Calculated properties

Calculations on AlIn₂GaSe₂S₂ (Cm) with r²SCAN+D3(BJ) (remark: doubtful: the cell and its end members may not have kept one structure) yield an In₃GaSe₂S₂–Al₃GaSe₂S₂ mixing energy (Cm endmembers as reference) of -11.18 meV atom⁻¹.